* VPt2SSe5 (P3m1, trigonal), FM: mBEEF net spin moment 0.1 Bohr magnetons per atom
* MnCo7 (P-6m2, hexagonal): SCAN+rVV10 net spin moment 1.9 Bohr magnetons per atom
* Mg3Y3AuSi2 (P-62m): HSE06 hybrid DFT calculated energy gap 0.0 eV
* Ru7Al (Fm-3m), on the lattice of Co7Al: v2-sregTM electronic density of states near the Fermi level (within about 0.2 eV) 0.814 states/eV per atom
* YRu12B6 (R-3m, rhombohedral): HSE06 hybrid DFT calculated energy gap 0.0 eV
* Ti3NbAl8 (Cm, monoclinic), under uniaxial strain of +2% in the [010] direction: DFT (PBEsol) electronic density of states near the Fermi level (within about 0.4 eV) 0.455 states/eV per atom, elastic strain energy 2.998 meV/atom, uniaxial tensile stress (negative in compression) 3.239 GPa
* PbGaBO4 (Pnma, orthorhombic): GW (G0W0 from r²SCAN) calculated energy gap 4.6 eV
* Sr2RhCoSi2 (P-4m2, tetragonal): DFT (PBEsol) electronic density of states near the Fermi level (within about 0.2 eV) 0.524 states/eV per atom
* ordered Hf0.5Zr0.5O2 (Cmmm, orthorhombic), applied [100]–[001] shear of +0.75%: HSE06 hybrid DFT average nearest-neighbor distance 2.082 Å, shortest O nearest-neighbour distance 2.078 Å, largest O–ligand distance in the first coordination shell 2.104 Å
* Mo4Rh3Ni3 (P3m1, trigonal): MACE-MPA-0 (machine-learned potential) (remark: without LO-TO splitting) highest-frequency Γ mode without LO–TO splitting 241 cm^-1
* Ta2Nb2C5 (Cm, monoclinic), (001)-plane biaxial strain: -2.4%: TM electronic density of states near the Fermi level (within about 0.2 eV) 0.375 states/eV per atom
* Ba2Li3Se2Te2 (I4/mmm, tetragonal): HSE06 hybrid DFT calculated energy gap 0.0 eV
* NiWSe4 (P2/c), +0.75% uniaxial strain along [100]: SevenNet-l3i5 (machine-learned potential) volume 19 A^3/atom
* Ga3B5N7P (P3m1): SevenNet-0 (machine-learned potential) bulk modulus B 198 GPa
* ZrPd2PtSi4 (Pm), on the lattice of ZrPd2NiSi4: r2SCAN meta-GGA electronic density of states near the Fermi level (within about 0.2 eV) 0.351 states/eV per atom
* K2SnSeTe (P21/m), +2.25% uniaxial strain along [010]: PET-OMAD-S (machine-learned potential) volume 39 A^3/atom